Calculated properties

Q: What does RPBE on r2SCAN geometries give for the recoil ejection of SiCl(OH) from the surface of α-quartz SiO2(0001) with 9.7 geminal silanols per nm², then modified (OH replaced by Cl: 0.7 per nm²) (kick along the outward normal to the group SiCl(OH) as a whole, which has 2 Si-O bonds to the surface and whose Si lies 1.60 Å below the highest atom, 1.44 nm² cell at 0 K) (remark: not checked against measurements)?
A: The energy to remove a neutral SiCl(OH) fragment to infinity without any relaxation is 9.44 eV.

Q: What does PBEsol on r2SCAN geometries give for the recoil ejection of O from the surface of initially bare Al(111), then modified (added O: 21.8 per nm²) (kick along the outward normal to the O atom, which has 3 O-Al bonds to the surface and is outermost, 0.83 nm² cell at 0 K) (remark: the same calculation in r2SCAN missed its lab check on differences between elements' cohesive energies)?
A: The rigid dissociation energy for loss of neutral O (no atoms relaxed) is 9.68 eV.

Task: estimate the r2SCAN+rVV10 on r2SCAN geometries result for the recoil ejection of HfF from the surface of rearranged form of amorphous HfO2 with F, then modified (O replaced by 2 F: 3.3 per nm²) (kick along the outward surface normal applied to HfF as a unit, 1 Hf-O and 5 Hf-F surface bonds, Hf 2.21 Å beneath the topmost atom, 1.19 nm² supercell, T = 0 K) (remark: not checked against measurements; a learned potential made the glass).
Answer: energy to remove a neutral HfF fragment to infinity without any relaxation 22.05 eV

Task: estimate the PBEsol on r2SCAN geometries result for the recoil ejection of GeH from the surface of Si0.5Ge0.5(100)-(2×1), with one H on each dimer atom (kick 50° from the outward normal at a random open azimuth to the group GeH as a whole, which has 2 Ge-Ge and 1 Ge-Si bonds to the surface and whose Ge lies 1.45 Å below the highest atom, 1.22 nm² cell at 0 K) (remark: not checked against measurements).
Answer: energy to remove a neutral GeH fragment to infinity without any relaxation 6.09 eV

Task: estimate the r²SCAN result for the recoil ejection of O from the surface of p(2×2)-reconstructed Ge(100) slab (initially adsorbate-free, tilted dimers) with O added at a surface density of 0.8 nm⁻² (primary knock-on atom O in the topmost position, 2 O–Ge bonds to the slab, directed along the normal toward vacuum, 1.28 nm² cell, 0 K) (remark: this method missed its lab check on differences between elements' cohesive energies).
Answer: rigid dissociation energy for loss of neutral O (no atoms relaxed) 6.13 eV

Q: What does r²SCAN give for the recoil ejection of Mo from the surface of clean Mo(100) surface (θ = 0° kick along the outward normal to the uppermost atom (Mo, 9 Mo-Mo bonds), 0.79 nm² cell, 0 K) (remark: this method missed its lab check on differences between elements' cohesive energies)?
A: The rigid dissociation energy for loss of neutral Mo (no atoms relaxed) is 6.38 eV.

Q: What does PBEsol on r2SCAN geometries give for the recoil ejection of Ru from the surface of clean Ru(0001) surface after addition of 1.3 O/nm² (Ru kicked along the outward surface normal, bonded to the surface by 9 Ru-Ru and 1 Ru-O bonds, 1.09 Å beneath the topmost atom, 0.76 nm² supercell, T = 0 K) (remark: the same calculation in r2SCAN missed its lab check on differences between elements' cohesive energies)?
A: The rigid dissociation energy for loss of neutral Ru (no atoms relaxed) is 10.05 eV.

Q: What does r2SCAN+rVV10 on r2SCAN geometries give for the recoil ejection of WCl from the surface of clean W(110) surface after addition of 1.2 Cl/nm² (kick along the outward normal to the group WCl as a whole with ligands that it shared with its neighbours, which has 10 W-W and 2 Cl-W bonds to the surface and whose W lies 1.91 Å below the highest atom, 0.85 nm² cell at 0 K) (remark: the same calculation in r2SCAN missed its lab check on differences between elements' cohesive energies)?
A: The energy to remove a neutral WCl fragment to infinity without any relaxation is 11.33 eV.

Q: What does PBEsol on r2SCAN geometries give for the recoil ejection of ZnCl from the surface of initially clean a-InGaZnO4 carrying 6.0 HCl per square nanometre (kick along the outward surface normal applied to ZnCl as a unit, 1 Zn-O and 2 Zn-Cl surface bonds, Zn 1.76 Å beneath the topmost atom, 1.16 nm² supercell, T = 0 K) (remark: not checked against measurements; a learned potential made the glass)?
A: The energy to remove a neutral ZnCl fragment to infinity without any relaxation is 6.15 eV.

Q: What does RPBE on r2SCAN geometries give for the recoil ejection of GaF from the surface of rearranged form of bare β-Ga2O3(010), then modified (O replaced by 2 F: 0.7 per nm²) (outward normal recoil on the GaF moiety as a whole, bridging ligands shared with neighbours included, surface coordination 3 Ga-O/1 F-Ga, Ga 0.53 Å down from the highest atom, 1.37 nm² surface cell, 0 K) (remark: not checked against measurements)?
A: The energy to remove a neutral GaF fragment to infinity without any relaxation is 7.36 eV.

Task: estimate the r2SCAN+rVV10 on r2SCAN geometries result for the recoil ejection of H from the surface of Si(110), with one H on each top Si atom, then modified (added HCl: 0.8 per nm²) (kick along the outward normal to the H atom, which has 1 H-Si bond to the surface and is outermost, 1.25 nm² cell at 0 K) (remark: the same calculation in r2SCAN missed its lab check on differences between elements' cohesive energies).
Answer: rigid dissociation energy for loss of neutral H (no atoms relaxed) 3.65 eV

Q: What does RPBE on r2SCAN geometries give for the recoil ejection of N from the surface of AlN(0001) with three F for every four top Al atoms (primary knock-on atom N, 2.23 Å deeper than the outermost atom, 4 N–Al bonds to the slab, directed along the normal toward vacuum, 1.00 nm² cell, 0 K) (remark: not checked against measurements)?
A: The rigid dissociation energy for loss of neutral N (no atoms relaxed) is 10.31 eV.

Task: estimate the RPBE on r2SCAN geometries result for the recoil ejection of MoO from the surface of monolayer of MoS2 with S replaced by O at 0.7 per nm² (outward normal recoil on the MoO moiety as a whole, bridging ligands shared with neighbours included, surface coordination 5 Mo-S/2 O-Mo, Mo 1.63 Å down from the highest atom, 1.40 nm² surface cell, 0 K) (remark: not checked against measurements).
Answer: energy to remove a neutral MoO fragment to infinity without any relaxation 13.90 eV

Q: What does PBEsol on r2SCAN geometries give for the recoil ejection of TiF from the surface of TiN(100) with each replaced N exchanged for 3 F, 1.4 per nm², starting from the bare surface (kick along the outward surface normal applied to TiF as a unit, 4 Ti-N and 1 Ti-F surface bonds, Ti 1.79 Å beneath the topmost atom, 0.71 nm² supercell, T = 0 K) (remark: not checked against measurements)?
A: The energy to remove a neutral TiF fragment to infinity without any relaxation is 8.17 eV.

Q: What does HSE06 on r2SCAN geometries give for the recoil ejection of SiF2(NH2)(NH3) from the surface of NH2- and NH-bearing amorphous Si3N4 in reconstructed form, with HF added at 6.9 per nm² (kick along the outward normal to the group fragment of 1 Si, 2 F, 2 N and 5 H as a whole, which has 1 Si-N bond to the surface and whose Si lies 1.24 Å below the highest atom, 1.16 nm² cell at 0 K) (remark: not checked against measurements; a learned potential made the glass)?
A: The frozen-atom removal energy (to take neutral fragment of 1 Si, 2 F, 2 N and 5 H far away with every atom frozen) is 5.67 eV.

Task: estimate the r2SCAN+rVV10 on r2SCAN geometries result for the recoil ejection of CuCl from the surface of clean Cu(111) surface after addition of 9.1 Cl/nm² (whole CuCl group kicked away from the surface along its normal, ligands shared with neighbours included, 9 Cu-Cu, 2 Cu-Cl and 2 Cl-Cu surface bonds, Cu 1.60 Å below the topmost atom, 0.66 nm² slab cell at 0 K) (remark: the same calculation in r2SCAN missed its lab check on differences between elements' cohesive energies).
Answer: energy to remove a neutral CuCl fragment to infinity without any relaxation 4.70 eV